| formula | space group | case | method | surface energy σ [J m-2] |
|---|---|---|---|---|
| C3Hf6N2O | C2/m | (1 0 0) surface, 6.8-Å-thick slab | PBEsol | 2.11 |